DFT results

[r2SCAN] normal Si-O bond in the near-interface region of SiO2 on Si-strained Si0.5Ge0.5(001), 0.6 Å into the Si0.5Ge0.5 from interface 1, total charge 0, reaction: Si-O + HF → Si-F + H-O (remark: one path at one site in one model; only H's modes are counted, with one too many at the saddle; not checked against measurements): zero-point correction to the forward barrier (with hydrogen) = -0.045 eV, zero-point correction to the forward barrier (with deuterium) = -0.032 eV, zero-point correction to the reverse barrier (with hydrogen) = -0.058 eV, zero-point correction to the reverse barrier (with deuterium) = -0.041 eV, zero-point correction to the reaction energy (with hydrogen) = 0.014 eV, zero-point correction to the reaction energy (with deuterium) = 0.010 eV
[r2SCAN] near-interface Si dangling bond backbonded to 2 Si + 1 O, SiO2 on Si(001), model 3, 0.7 Å into the Si from interface 2, total charge 0, reaction: Si• + H2O → Si-OH + H (remark: one path at one site in one model; the bonds that change differ from those named; the released atom ends up bonded, not free; only one step of a longer route, starting from an intermediate; only H's modes are counted; not checked against measurements): zero-point correction to the forward barrier (with hydrogen) = -0.174 eV, zero-point correction to the forward barrier (with deuterium) = -0.123 eV, zero-point correction to the reverse barrier (with hydrogen) = -0.080 eV, zero-point correction to the reverse barrier (with deuterium) = -0.057 eV, zero-point correction to the reaction energy (with hydrogen) = -0.095 eV, zero-point correction to the reaction energy (with deuterium) = -0.067 eV